Simulation summary

an α-In2Se3-type monolayer of In2Se3, at -2% biaxial strain, uniform polarization reversal at fixed lattice, starting with the fourfold metal below and sixfold above, s is the path length over all atoms by r2SCAN+rVV10 (remark: not checked against measurements) => height of the middle anion above the metals' mean at s = 2.94 Å 0.01 Å, height of the middle anion above the metals' mean at s = 3.38 Å -0.08 Å, height of the middle anion above the metals' mean at s = 3.79 Å -0.18 Å, height of the middle anion above the metals' mean at s = 4.25 Å -0.28 Å, height of the middle anion above the metals' mean at s = 4.66 Å -0.34 Å, height of the middle anion above the metals' mean at s = 5.07 Å -0.38 Å